{"compound": "clean W(110)", "system": "reaction MoCp2H2 → MoH(C5H5)2* + H* (MoCp2H2 = bis(cyclopentadienyl)dihydridomolybdenum) at a full inhibitor layer of aniline (bound by aniline → C6H6N* + ½ H2; 2.7 per nm²), less one molecule per cell,, surface cell area 1.48 nm²", "method": "r2SCAN+rVV10", "remark": "not checked against measurements; other bonds change too", "adsorbed-product state energy with respect to the isolated reactants [eV]": -2.02}
{"compound": "amorphous HfO2 with 6.7 OH per nm²", "system": "Hf(NO3)4 adsorbed on a full inhibitor layer of butanethiol (bound by BuSH + OH* → C4H9S* + H2O; 3.3 per nm²), less one molecule per cell,, 1.19 nm² cell, gas at 10 Pa", "method": "transition-state theory on ωB97M-V//r2SCAN+rVV10", "remark": "not checked against measurements; one patch of a glass that a learned potential made; with estimated vibrations", "lg θeq for molecular adsorption at 250 °C, with no reactions considered": 0.0}
{"compound": "bare TiN(100) surface", "system": "RuO4 adsorbed on a full inhibitor layer of butanoic acid (bound by nPrCOOH → C4H7O2* + ½ H2; 5.6 per nm²), less one molecule per cell,, surface cell area 1.78 nm²", "method": "transition-state theory on optB88-vdW//r2SCAN+rVV10", "remark": "not checked against measurements; with estimated vibrations", "Arrhenius activation energy for molecular desorption (250 °C) [eV]": 4.57, "base-10 logarithm of the rate constant for desorption of the intact molecule in s⁻¹ at 150 °C": -36.6, "base-10 logarithm of the rate constant for desorption of the intact molecule in s⁻¹ at 250 °C": -26.2, "base-10 logarithm of the rate constant for desorption of the intact molecule in s⁻¹ at 350 °C": -19.1}
{"compound": "clean Cu(111)", "system": "reaction HfCp(NMe2)3 → C11H22HfN3* + H* (by C-H scission; HfCp(NMe2)3 = (cyclopentadienyl)tris(dimethylamido)hafnium) at a full inhibitor layer of isopropanol (bound by iPrOH → C3H7O* + ½ H2; 3.4 per nm²), surface cell area 1.48 nm²", "method": "r2SCAN+rVV10", "remark": "the inhibitors move aside, over an unknown barrier", "C–H distance between the reacting atoms in the transition state [Å]": 2.01, "H–Cu distance between the reacting atoms in the transition state [Å]": 3.12, "C–Cu distance between the reacting atoms in the transition state [Å]": 4.04}
{"compound": "SiO2(101) (α-cristobalite, 4.9 single SiOH/nm²)", "system": "reaction O-[C3H9Si]* + HfCl4 → O-HfCl3* + [C3H9Si]Cl at a full inhibitor layer of (dimethylamino)trimethylsilane (bound by SiMe3(NMe2) + H* → SiC3H9* + C2H7N; 2.5 per nm²), surface cell area 1.63 nm²", "method": "r2SCAN+rVV10", "Bader charge on the reacting O atom in the transition state [e]": -1.55, "Bader charge on the reacting Si atom in the transition state [e]": 2.81, "Bader charge on the reacting Hf atom in the transition state [e]": 2.57, "Bader charge on the reacting Cl atom in the transition state [e]": -0.69}
{"compound": "bare Ru(10-10)", "system": "MoCl5 adsorbed on a full inhibitor layer of aniline (bound by aniline → C6H6N* + ½ H2; 3.3 per nm²), less one molecule per cell,, 0.92 nm² cell, gas at 10 Pa", "method": "transition-state theory on rev-vdW-DF2//r2SCAN+rVV10", "remark": "not checked against measurements; its electronic state is in doubt; r2SCAN+rVV10's magnetism here may be an artefact; with estimated vibrations", "lg θeq for molecular adsorption at 400 °C, with no reactions considered": 0.0}